Formula  Symmetry  Case  Functional  Remark  Result
amorphous oxide with a metal composition of In:Ga:Zn = 1:2:1  -  O atom (neighbours Ga at 1.80 Å (which has 4 O), In at 2.09 Å (5 O), In at 2.25 Å (6 O)), pristine structure from quench run 7, 1 eV line broadening, absolute energy scale set by the measured peak of ZnO  LAK with a full core hole on r²SCAN geometries  such values missed their lab check; a learned potential made the glass  onset energy of the oxygen K-edge NEXAFS spectrum at the 0.25 Mb level 531.81 eV; O K-edge XAS centroid (528–548 eV) 538.03 eV; location of the 1st of 2 maxima in the O K-edge absorption cross-section 533.2 eV; O K-edge NEXAFS peak energy (2nd peak out of 2) 536.0 eV
H3O⁺-assisted cleavage of the Si–N bond of Si(NH2)F2-NHSiH3 (a Si3N4 model cluster) by H3PO4 in water  -  3 more waters included explicitly, 1 mol dm⁻³ etchant with its components already associated, proceeds associatively  PBE0-D3(BJ)/SMD//B3LYP-D4  this method missed its lab check; the change with temperature is unreliable; probably overstates the barrier, as another protonated group would leave first; ωB97M-V's Si-N barriers are far below those from measured etch rates  log10(k_Eyring/s⁻¹) per bond at 80 °C with 1 mol/L pre-associated etchant 5.4; log10(k_Eyring/s⁻¹) per bond at 160 °C with 1 mol/L pre-associated etchant 7.0
SiH3 adsorbed on Si-terminated tetragonal MoSi2(112) precovered with 6.5 CH3 per nm²  -  1.24 nm² cell  rev-vdW-DF2  this method missed its lab check on clean surfaces; the surface itself rearranges; the layer has a lower arrangement that the search missed; may include a further rebuilding of the surface  reaction energy of formation from gaseous SiH4 and gaseous H2 -0.36 eV; adsorption energy difference from the bare surface (positive if weaker) 0.43 eV
gaseous GeCl3PH2  -  -  ωB97X-D3(BJ)  -  dipole moment μ 2.30 D
V_O near the Si4O5N2/Si(001) interface  -  4.7 Å into the amorphous Si4O5N2 from interface 1, total charge 0, reaction: among the atoms of Si-Si + HF, a step that breaks F-H and forms Si-H and Si-F  HSE06 + transition-state theory with a kT/h prefactor  one path at one site in one model; a more direct path may be much lower; the products have a lower arrangement; not checked against measurements  log10 of the ZPE-corrected reverse rate constant in s⁻¹ at 125 °C -39.3; log10 of the ZPE-corrected reverse rate constant in s⁻¹ at 400 °C -17.8
bare Ru(0001)  -  band of the skeletal bend at C bonded to O and Ru (mixed with the skeletal bend at Ru bonded to C and 9 Ru; 4 modes per cell) at the reacting site after the step W(CO)5* → W(CO)4* + CO* (earlier: W(CO)6 dissociates at its bond to CO), 1.0 nm² cell  r²SCAN+rVV10  such values missed their lab check in r2SCAN+rVV10; the product may have lower forms  intensity-weighted band center in the harmonic approximation 429 cm⁻¹
reaction Ti(N(CH3)2)3Cp(g) + [AlI3]2(g) + 3 H2(g) → TiAl(s) + AlCp(g) + 3/2 HN(CH3)2(g) + 3/2 CH3NCH2(g) + 6 HI(g)  -  -  ωB97M-V with measured sublimation enthalpies and rev-vdW-DF2's formation energy of the solid  this method missed its lab check  change in enthalpy on reaction, ΔH, at 298 K 9.60 eV
fluorinated monoclinic ZrO2(-111) surface at a F coverage of 18.0 nm⁻²  -  ligand transfer F* + SiCl3(CH3) → Cl* + SiFCl2(CH3), which hands Cl to a top Zr atom (originally bonded to 5 F and 3 O), 1.33 nm² surface cell  RPBE//r²SCAN+rVV10  r2SCAN+rVV10 missed its lab check on barriers; a higher saddle may lie on the way; the starting site has a lower form; the surface is metastable, as it has a lower form  Ea from the adsorbed state 1.90 eV; energy of the transition state relative to the isolated reactants 2.23 eV; activation energy of the reverse reaction, measured from the adsorbed products 0.73 eV; overall barrier height with desorption, max(Ej − Ei) for state j after state i 2.23 eV
amorphous oxide with a metal composition of In:Ga:Zn = 5:1:6  -  O atom (bonded to 1 In and 3 Zn; to 2 In and 2 Zn without the defect; 2.36 Å from the defect) at an O vacancy holding one H (charge -1; as H on metal; the missing O was bonded to 4 Zn; nearest metals Zn at 1.8 Å, Zn at 1.9 Å, Zn at 2.1 Å, Zn at 2.1 Å and Ga at 3.5 Å)  r2SCAN  such values missed their lab check; a learned potential made the glass; it may ionize in a larger cell; metals trap two of the electrons, and in HSE06 such forms are almost never as stable as charge +1  ¹⁷O quadrupole coupling constant (C_Q) 1.05 MHz; quadrupolar asymmetry parameter ηQ 0.62
gaseous [MgF2]2  -  name: magnesium difluoride dimer  binary-encounter-Bethe (BEB) theory on G0W0 levels//ωB97X-D3(BJ)  not checked against measurements  electron-impact total ionization cross section (TICS) at 15 eV 0.255 Å²; electron-impact total ionization cross section (TICS) at 20 eV 1.74 Å²; electron-impact total ionization cross section (TICS) at 30 eV 4.39 Å²; electron-impact total ionization cross section (TICS) at 50 eV 7.10 Å²; electron-impact total ionization cross section (TICS) at 70 eV 8.19 Å²; electron-impact total ionization cross section (TICS) at 100 eV 8.62 Å²
NiAl  Pm-3m  Re on Ni's site  r2SCAN  -  Bader charge on Re -3.80 e; Re magnetic moment 0 μ_B; relaxation volume ΔV_rel 6.1 Å3; minimum Re-Al distance 2.53 Å; minimum Re-Ni distance 2.88 Å
rutile germanium oxide  P42/mnm  F_O–As_Ge, charge +1, spin 1/2, about Cs symmetry, nucleus: As with 5 O at 1.78 to 1.94 Å, part of the defect and with the most spin  r²SCAN on HSE06 geometries  this charge is never the stable one; the isotropic part lacks core polarization; in a test radical the isotropic part was over 25% off the all-electron value  Fermi contact hyperfine constant of ⁷⁵As 6533 MHz; b(⁷⁵As) (anisotropic hf term, A∥ = a + 2b) 58.5 MHz